First-principles data

[HSE06] m-hafnium oxide, silicon–niobium defect pair (Si_Hf–Nb_Hf): net spin moment (charge +2) = 1 μB, net spin moment (charge +1) = 0 μB, net spin moment (charge 0) = 1 μB, net spin moment (charge -1) = 2 μB, net spin moment (charge -2) = 1 μB, net spin moment (charge -3) = 2 μB